First-principles data

SrInSnBi [Pmmm] by r2SCAN+rVV10 → average net Bader charge per Sr atom 1.30 e, average net Bader charge per In atom -0.15 e, average net Bader charge per Sn atom -0.44 e, average net Bader charge per Bi atom -0.71 e
CsCoAsCl₆ [C2] by r2SCAN+U+rVV10 → volume magnetization μ_0M 0.13 T
La₅AuSe₄ [Immm] by r2SCAN+rVV10 → unscreened plasma energy of the conduction electrons 2.38 eV, smallest eigenvalue of the unscreened plasma frequency tensor 1.77 eV, lowest bulk plasmon energy 11.47 eV, plasmonic quality factor −ε_1/ε_2 at 633 nm 0.47, solar-weighted absorptance of an optically thick sample 51 %, luminous transmittance T_lum for a 10 nm thin film 70 %
Y₃Au₇Ge₄ [C2/m] by r2SCAN → average net Bader charge per Y atom 1.81 e, average net Bader charge per Au atom -0.72 e, average net Bader charge per Ge atom -0.09 e
HfZrIr₂As₂ [Pm] by r2SCAN → Hf–Ir nearest-neighbor distance 2.63 angstrom, Ir–As nearest-neighbor distance 2.63 angstrom, Zr–Ir nearest-neighbor distance 2.65 angstrom
Nb4C2BiAs [P-6m2] by r2SCAN → ω_p 4.39 eV, rms Fermi velocity ⟨v_F²⟩^(1/2) 5.21 ×10⁵ m/s, product of electrical resistivity ρ and carrier mean free path λ 14.7 ×10⁻¹⁶ Ω m², ω_p,min 4.34 eV, maximum plasma frequency 4.49 eV, figure of merit ρλ along the optimal transport axis 14.3 ×10⁻¹⁶ Ω m²
YCuMg₁₄O₁₆ [P4/mmm] by r2SCAN → energy above the hull (EAH) 105 meV/atom, cohesive energy of the solid 5.24 eV/atom, crystallographic density D_x 3.95 g cm⁻³
Ta2RhSe6 [C2/m] by r2SCAN+rVV10 → average interband dielectric loss factor ε″ over the 800–2500 nm band 7.1
Ce₅Ta₂O₁₂ [C2/m] by r2SCAN+U → mean Bader atomic volume of cerium 18.3 Å^3, mean Bader atomic volume of tantalum 9.7 Å^3, mean Bader atomic volume of oxygen 14.9 Å^3
NiSnF₄ [C2/c] by r2SCAN+U shifted to the HSE06 gap → index of refraction for b-polarized light (589 nm) 1.69, refractive index n at 15° from [100] (λ = 589 nm) 1.71, 589 nm refractive index for polarization 35° off the c-axis 1.72
MgHfZr6 [P4/mmm] by r2SCAN (remark: metallic, and in good metals electrons carry most of the heat) → bulk-to-shear modulus ratio 2.20, longitudinal sound velocity 4.51 km s⁻¹, shear-wave speed c_s 2.40 km s⁻¹, average elastic wave velocity v_m 2.68 km s⁻¹, Debye temp. 281 K, minimum lattice thermal conductivity κ_min 0.64 W m-1 K-1
Cs2ZnNp2S6 [C2/m] by HSE06 → calculated min. direct gap 2.44 eV